DD-RSH-CAM run on BN (F-43m), K on B's site (remark: not converged with the cell's size) finished: (+2/+1) CTL above the VBM = 1.40 eV, (+2/+1) CTL below the CBM = 5.14 eV, (+1/0) CTL above the VBM = 2.25 eV, (+1/0) CTL below the CBM = 4.29 eV, (0/-1) CTL above the VBM = 2.66 eV, (0/-1) CTL below the CBM = 3.88 eV
r2SCAN meta-GGA run on diamond cubic Si (Fd-3m), N on Si's site next to Pt on Si's site, net spin 0 μB at charge +1 and 1 μB at charge 0 (remark: one charge is never the lowest (negative U); this method missed its lab check) finished: (+1/0) CTL above the VBM = 0.35 eV, (+1/0) CTL below the CBM = 0.43 eV
DD-RSH-CAM run on B-Nb2O5 (C2/c), interstitial Pt (remark: a lower state may be missing; spin-orbit coupling matters here, and is left out; less sure for a partly filled d or f shell; an unsure finite-size correction; a charge may not be stable; the carriers may be the host's own; this method missed its lab check) finished: (+6/+5) CTL above the VBM = 0.97 eV, (+6/+5) CTL below the CBM = 3.85 eV
DD-RSH-CAM run on zinc-blende cadmium(II) sulfide (F-43m), Au_{Cd} (remark: spin-orbit coupling matters here, and is left out; less sure for a partly filled d or f shell; this method missed its lab check) finished: (+2/0) CTL above the VBM = 0.66 eV, (+2/0) CTL below the CBM = 2.02 eV, (0/-1) CTL above the VBM = 1.22 eV, (0/-1) CTL below the CBM = 1.46 eV
DD-r²SCAN run on 4H-silicon carbide, F_{i}–Sc_{Si} center, lowest-energy configuration for each charge state (remark: not checked against measurements) finished: (0/-2) CTL above the VBM = 1.68 eV, pressure dependence of the (0/-2) level above EV, d(ET − EV)/dP = -5 meV/GPa, ∂(E_CBM − ε(0/-2))/∂P = 8 meV/GPa
HSE06 hybrid DFT run on Al2SbAs (P-4m2), Br_{Sb}, ordered phase of the alloy (remark: spin-orbit coupling matters here, and is left out) finished: (+2/0) CTL above the VBM = 0.82 eV, (+2/0) CTL below the CBM = 0.52 eV
HISS run on alpha-aluminium oxide (R-3c), H_{i}–Hf_{Al} center, net spin moment: 1 μB for charge +1, 0 μB for charge 0 (remark: one charge is never the lowest (negative U); this method missed its lab check) finished: (+1/0) CTL above the VBM = 3.75 eV, (+1/0) CTL below the CBM = 5.69 eV
r2SCAN meta-GGA run on monoclinic HfO2 (P21/c), vacancy of O next to a vacancy of O, on the O site with 4 Hf neighbours at a mean 2.20 Å and the O site with 3 Hf neighbours at a mean 2.08 Å, net spin 1 μB at charge +1 and 0 μB at charge 0 (remark: this method missed its lab check) finished: (+1/0) CTL above the VBM = 3.40 eV, (+1/0) CTL below the CBM = 1.19 eV